the reaction Ni(CH2CHCH2)(Cp)* → Ni(CH2CHCH)(Cp)* + H* on Ni-terminated δ-Ni2Si(100) (axes b < a < c) precovered with 5.7 CH3 per nm² (slab area 1.05 × 10⁻¹⁴ cm² per cell) was studied in optB88-vdW//rev-vdW-DF2 (remark: the same calculation in rev-vdW-DF2 missed its lab check on clean surfaces' barriers; the layer rearranges into a higher form than its reference, and a lower one may exist), where its activation barrier from the adsorbed reactant equals 0.98 eV and its energy of the transition state relative to the gas-phase reactant equals 0.11 eV.

the surface reaction (CH₃)₂NNH₂_ads → CH₃N(CH₂)NH₂_ads + H_ads on Ir(111) with 7.8 × 10¹⁴ cm⁻² of preadsorbed Cl (periodic surface cell of 1.03 square nanometres) was studied in optB88-vdW//rev-vdW-DF2 (remark: the same calculation in rev-vdW-DF2 missed its lab check on clean surfaces' barriers; the search may have missed a lower arrangement of the layer), where its activation barrier from the adsorbed reactant equals 0.96 eV and its energy of the transition state less that on the clean surface, both relative to the gas equals 0.57 eV.

Within RPBE//rev-vdW-DF2, the splitting of an acac ligand from adsorbed Mo(acac)3, giving adsorbed Mo(acac)2 and co-adsorbed acac, on the molybdenum (110) surface precovered with 3.4 C$_2$H$_5$ per square nanometre (1.75 nm² cell, acac: acetylacetonate) (remark: the reactant is unbound in this method, so this means little; the top lies below the separated reactants or products) is found to have an activation barrier from the adsorbed reactant of -0.38 eV.

Within rev-vdW-DF2, the reaction Ru(CH2CHCHCH2)(PhEt)* → Ru(CH2CHCCH2)(PhEt)* + H* on Ru(10-15) precovered with 5.9 NH per nm² (1.69 nm² cell, PhEt: ethylbenzene) (remark: this method missed its lab check on clean surfaces' barriers; the layer rearranges into a higher form than its reference, and a lower one may exist; the search may have missed a lower arrangement of the layer) is found to have an activation barrier from the adsorbed reactant of 1.67 eV and an energy of the transition state relative to the gas-phase reactant of -1.20 eV.

Within r2SCAN+rVV10//rev-vdW-DF2, the reaction Hf(CH3O)(MeCp)2(CH2)* → Hf(CH3O)(MeCp)2* + CH2* on Hf/N-terminated HfN(100) (remark: the same calculation in rev-vdW-DF2 missed its lab check; only an estimate, as no saddle converged) is found to have an activation barrier from the adsorbed reactant of 1.37 eV.

Within rev-vdW-DF2, the reaction Ru(dmbd)(CO)3* → Ru(dmbd)(CO)2* + CO* on Al-terminated RuAl(100) precovered with 14.9 Al per nm² (1.61 nm² cell, dmbd: 2,3-dimethylbutadiene) (remark: this method missed its lab check on clean surfaces' barriers; the surface itself rearranges; an adsorbed state may be short-lived; the saddle has no imaginary mode on a rigid slab; the layer is metastable; the saddle is mainly another motion than the bond's breaking) is found to have an activation barrier from the adsorbed reactant of 0.79 eV.

CH$_2$CCHC(CH$_2$)O(a) → CH$_2$C(O)CHCCH(a) + H(a) on the Al-terminated (100) face of NiAl was studied in rev-vdW-DF2 (remark: this method missed its lab check), where its activation barrier from the adsorbed reactant equals 0.63 eV.

the reaction Rh(acac)(cod)* → Rh(acac)* + cod* on Rh(211) precovered with 11.2 B per nm² (1.78 nm² cell, acac: acetylacetonate, cod: 1,5-cyclooctadiene) was studied in optB88-vdW//rev-vdW-DF2 (remark: the same calculation in rev-vdW-DF2 missed its lab check on clean surfaces' barriers; the surface itself rearranges; the barrier may be far too high, as the path may not begin at the reactant's lowest pose; DFT didn't follow the whole path), where its activation barrier from the adsorbed reactant equals 0.83 eV.

Within rev-vdW-DF2, SiH$_3$CH$_3$* → SiH$_2$CH$_3$* + H* on Si-terminated C54-TiSi$_2$(111) with 10.3 Cl/nm² preadsorbed (slab area 1.36 × 10⁻¹⁴ cm² per cell) (remark: this method missed its lab check on clean surfaces' barriers; the surface itself rearranges; the layer rearranges into a lower form than its reference; the layer has a lower arrangement that the search missed; the barrier may be too high, as the path starts above the reactants' lowest state; counts from the reactant's rearranged layer; the top may be too high, as its layer is in a higher form than the reactant's; may include a further rebuilding of the surface) is found to have an activation barrier from the adsorbed reactant of 1.50 eV.

Within r2SCAN+rVV10//rev-vdW-DF2, the reaction Cu(P(CH3)3)(acac)* → Cu(CH3C(O)CHC(CH2)O)(P(CH3)3)* + H* on Al-terminated θ-CuAl2(001) precovered with 15.9 Al per nm² (1.83 nm² cell, acac: acetylacetonate) (remark: the same calculation in rev-vdW-DF2 missed its lab check on clean surfaces' barriers; an adsorbed state may be short-lived; the surface itself rearranges) is found to have an activation barrier from the adsorbed reactant of 1.27 eV.

the reaction Co(iPr-dad)2* → Co(iPr-dad)* + iPr-dad* on Si-terminated CoSi2(111) precovered with 5.4 Cl per nm² (1.49 nm² cell, iPr-dad: 1,4-diisopropyl-1,4-diazabutadiene) was studied in RPBE//rev-vdW-DF2 (remark: DFT didn't follow the whole path; the reactant is unbound in this method, so this means little), where its activation barrier from the adsorbed reactant equals 1.89 eV.

Within optB88-vdW//rev-vdW-DF2, the SiI$_2$-elimination step cyclo[CH(SiI$_2$)CHCHCHCH]* → (Cp)* + SiI$_2$* on a Mo/Si-terminated tetragonal MoSi$_2$(110) slab (remark: the same calculation in rev-vdW-DF2 missed its lab check) is found to have an activation barrier from the adsorbed reactant of 0.87 eV.

the reaction Al(C2H5)3* → Al(C2H5)2* + C2H5* on Al/Sc-terminated Al3Sc(111) precovered with 5.2 I per nm² (1.16 nm² cell) was studied in optB88-vdW//rev-vdW-DF2 (remark: the same calculation in rev-vdW-DF2 missed its lab check on clean surfaces' barriers; the saddle has no imaginary mode on a rigid slab), where its activation barrier from the adsorbed reactant equals 0.46 eV.

the reaction Si2H6* → SiH3SiH2* + H* on Si-terminated PtSi(011) (axes b < a < c) precovered with 4.4 PF3 per nm² (1.58 nm² cell) was studied in optB88-vdW//rev-vdW-DF2 (remark: the same calculation in rev-vdW-DF2 missed its lab check on clean surfaces' barriers; the layer rearranges into a lower form than its reference; the layer has a lower arrangement that the search missed; the barrier may be too high, as the path starts above the reactants' lowest state; counts from the reactant's rearranged layer; the top may be too high, as its layer is in a higher form than the reactant's; the search may have missed a lower arrangement of the layer), where its activation barrier from the adsorbed reactant equals 1.38 eV.

the reaction NiCp2* → Ni(cyclo[CCHCHCHCH])(Cp)* + H* on Ni/Si-terminated NiSi(010) (axes b < a < c) was studied in rev-vdW-DF2 (remark: this method missed its lab check), where its activation barrier from the adsorbed reactant equals 0.87 eV and its energy of the transition state relative to the gas-phase reactant equals -1.24 eV.

Within rev-vdW-DF2, ring-opening reaction of cyclo[CCHCHCHCH]* to adsorbed CHCHCHCHC over Pt(111) (remark: this method missed its lab check) is found to have an activation barrier from the adsorbed reactant of 1.26 eV.

Within r2SCAN+rVV10//rev-vdW-DF2, splitting of chemisorbed AlCl₃ into adsorbed AlCl₂ and a chlorine adatom on Al-terminated Ni₂Al₃(10-11) (remark: the same calculation in rev-vdW-DF2 missed its lab check) is found to have an activation barrier from the adsorbed reactant of 0.53 eV and an energy of the transition state relative to the gas-phase reactant of -2.13 eV.

the cleavage of CH$_2$CCH* into CH$_2$CC* and H* on Al/Cu-terminated η2-CuAl(001) (setting with b shortest and a longest) was studied in optB88-vdW//rev-vdW-DF2 (remark: the same calculation in rev-vdW-DF2 missed its lab check), where its activation barrier from the adsorbed reactant equals 1.26 eV.

the reaction Sc(cyclo[CCHCHCHCH])Cp2* → ScCp2* + cyclo[CCHCHCHCH]* on Sc/Si-terminated ScSi(010) (axes c < a < b) was studied in rev-vdW-DF2 (remark: this method missed its lab check; an adsorbate's ring lies on the surface, and has nearly left its metal; the saddle has no imaginary mode on a rigid slab; the barrier may be too low, as DFT didn't follow the whole path), where its activation barrier from the adsorbed reactant equals 0.94 eV.